Calculated properties

Q: What does r²SCAN give for Ga<sub>2</sub>S<sub>2</sub>Se in Imm2?
A: The atomic volume is 22.9 Å3/atom.

Q: What does GGA-PBEsol give for GaGeSb2 in R-3m?
A: The min. optical phonon freq. at Γ (imag. as negative) is 86.91 cm⁻¹.

Task: estimate the r²SCAN result for In<sub>5</sub>NP<sub>2</sub>As<sub>2</sub> in R3m (-1.6% biaxial strain in the (0001) plane).
Answer: ΔE vs. the undeformed cell 5.514 meV/atom and average in-plane normal stress (+ tensile, − compressive) -2.287 GPa

Q: What does PET-MAD-S 1.6 (machine-learned potential) give for CuHg2AlSe4 in I-4?
A: The formation energy from the elements is -0.51 eV per atom.

Q: What does GGA-PBEsol give for CaMg<sub>5</sub>As<sub>4</sub> in P-3m1?
A: The C<sub>13</sub> is 28.73 GPa, the C<sub>33</sub> is 91.05 GPa, the C<sub>44</sub> is 32.59 GPa, the VRH Poisson's ratio is 0.264, the polycrystalline longitudinal elastic wave velocity v<sub>l</sub> is 5.255 km s⁻¹ and the polycrystalline shear wave velocity is 2.977 km s⁻¹.

Q: What does MACE-MPA-0 (machine-learned potential) give for BeZnPb<sub>2</sub>As<sub>4</sub> in I-4?
A: The modulus of rigidity (Hill average) is 20.50 GPa, the isotropic Young's modulus in the Voigt–Reuss–Hill (VRH) scheme is 54.94 GPa, the C<sub>11</sub> is 72.00 GPa, the C<sub>12</sub> is 47.92 GPa, the C<sub>13</sub> is 48.22 GPa and the C<sub>33</sub> is 82.91 GPa.

Task: estimate the GGA-PBEsol result for Ta4TiC2N3 in P3m1.
Answer: atomic volume 10.7 Å3/atom

Q: What does BEEF-vdW give for HfPd in Cmcm?
A: The density of states within about 0.2 eV of the Fermi energy is 0.774 states/eV per atom and the average v<sub>F</sub> is 2.788 10⁵ m/s.